Calculated properties

hybrid DFT (HSE06) run on Mn2Co4Ga2C, thin (101)-oriented layer, film thickness ~8 Å, plane indexed on the ordered lattice, Ni replacing the outermost Co atoms finished: calculated VBM–CBM gap = 0.00 eV
hybrid DFT (HSE06) run on Ni3AuIn8 (space group Ibam) finished: calculated VBM–CBM gap = 0.00 eV
TM run on Sr4AlGaTe8 (space group Pm) finished: calculated VBM–CBM gap = 0.00 eV
HISS+SOC run on MgLa2N2 (space group I4/mmm) finished: calculated VBM–CBM gap = 0.00 eV
DFT (PBEsol) run on SnAg (space group P63/mmc) finished: calculated VBM–CBM gap = 0.00 eV
r2SCAN+SOC run on Ba2SrPd (space group Immm), (010) facet, d_slab = 6.1 Å finished: calculated VBM–CBM gap = 0.00 eV
DFT (r2SCAN) run on CsRbO (space group R3m), (11-20) surface, 6.2 Å film finished: calculated VBM–CBM gap = 1.00 eV
rSCAN run on Cs2SnBr2Cl2I2 (space group Fmmm) finished: calculated VBM–CBM gap = 1.51 eV
sX-LDA run on BaI2O6 (space group C2/c), (010) facet, d_slab = 7.9 Å finished: calculated VBM–CBM gap = 4.79 eV
hybrid DFT (HSE06) run on platinum(II,IV) oxide (space group Pm-3n), (111) facet, d_slab = 8.1 Å finished: calculated VBM–CBM gap = 0.00 eV
RS-DDH run on CsRb3Br4F4 (space group Amm2) finished: calculated VBM–CBM gap = 5.51 eV
HSE12 run on In2AlAs2Sb (space group Cm), (010) facet, d_slab = 4.3 Å finished: calculated VBM–CBM gap = 2.40 eV
hybrid DFT (HSE06) run on ScPdAuZn (space group F-43m), (110) facet, d_slab = 11.3 Å finished: calculated VBM–CBM gap = 0.00 eV
vdW-DF-cx run on Pd4Ni5 (space group I4/mmm) finished: calculated VBM–CBM gap = 0.00 eV
HSE12s run on KCuSe (space group P63/mmc) finished: calculated VBM–CBM gap = 1.49 eV
hybrid DFT (HSE06) run on Hf6NiSe2 (space group P-62m), (10-10) surface, 19.0 Å film finished: calculated VBM–CBM gap = 0.00 eV
hybrid DFT (HSE06) run on Ge2SeTe (space group R3m), freestanding sheet, 1-layer finished: calculated VBM–CBM gap = 1.05 eV
HISS run on Ba2LaAg6, (10-10) film, about 7 Å thick ({11-20} on the underlying hexagonal axes), with Hg for the outermost Ag finished: calculated VBM–CBM gap = 0.00 eV
hybrid DFT (HSE06) run on Rb2AgCl7 (space group C2/m), (010) facet, d_slab = 13.7 Å finished: calculated VBM–CBM gap = 1.73 eV
DFT (PBEsol) run on Ba5Bi2O2 (space group C2/m) finished: calculated VBM–CBM gap = 0.89 eV
GW (G₀W₀@PBEsol) run on B2NP (space group Pmn21), (100) surface, 10.0 Å film finished: calculated VBM–CBM gap = 2.41 eV
HSEsol run on Hf4InSn (space group P4/mcc), (101) surface, 8.6 Å film finished: calculated VBM–CBM gap = 0.00 eV
HISS run on MgHg2S3 (space group Imm2), (010) facet, d_slab = 18.4 Å finished: calculated VBM–CBM gap = 2.22 eV
PBEsol+DMFT run on ZrTiSi (space group I4/mmm), (001) surface, 14.7 Å film finished: calculated VBM–CBM gap = 0.00 eV